Computed values

Within DFT-r2SCAN, one impact of a neutral 4 eV Xe atom on clean (111) surface of platinum (incident axis tilted 45° from the surface normal, two top-layer Pt atoms 0.88 and 1.29 Å off axis, slab T = 0 K, at the time step of largest force on the projectile) (remark: not checked against measurements; one trajectory, not a mean) is found to have a potential energy (relative to the slab at rest and the projectile far away) of 1.90 eV.
Within r2SCAN+rVV10 on r2SCAN geometries, one impact of a neutral 50 eV Ar atom on Cl-terminated Si(100)-(2×1) (one Cl per dimer atom) (incident along the normal, on a line that passes 1.91 Å from Si 1.2 Å below the top and 0.14 Å from Si 2.5 Å below the top, slab at 0 K, at the moment of the greatest force on the projectile) (remark: not checked against measurements; one trajectory, not a mean) is found to have a potential energy (relative to the slab at rest and the projectile far away) of 24.32 eV.
One impact of a neutral 15 eV He atom on clean (100) surface of tungsten (incident along the normal, on a line that passes 1.18 Å from W at the top and 1.37 Å from W 1.5 Å below the top, slab at 0 K, at the moment of the greatest force on the projectile) was studied in RPBE on r2SCAN geometries (remark: not checked against measurements; one trajectory, not a mean), where its potential energy (relative to the slab at rest and the projectile far away) equals 11.39 eV.
Within RPBE on r2SCAN geometries, one impact of a neutral 50 eV Ar atom on clean monoclinic HfO$_{2}$(-111) surface (incident along the normal, aimed at a point 0.1 Å from the middle of the widest gap between the top atoms, on a line that passes 0.30 Å from O 2.0 Å below the top and 1.78 Å from Hf 1.5 Å below the top, slab at 0 K, at the moment of the greatest force on the projectile) (remark: not checked against measurements; one trajectory, not a mean) is found to have a potential energy (relative to the slab at rest and the projectile far away) of 22.88 eV.
Within r2SCAN+rVV10 on r2SCAN geometries, one impact of a neutral 15 eV Ar atom on rearranged form of amorphous SiO2 with F (incident along the normal, aimed at a point 0.1 Å from the middle of the widest gap between the top atoms, on a line that passes 1.84 Å from F 0.5 Å below the top and 1.56 Å from O 1.2 Å below the top, slab at 0 K, at the moment of the greatest force on the projectile) (remark: not checked against measurements; one trajectory, not a mean; a learned potential made the glass) is found to have a potential energy (relative to the slab at rest and the projectile far away) of 7.52 eV.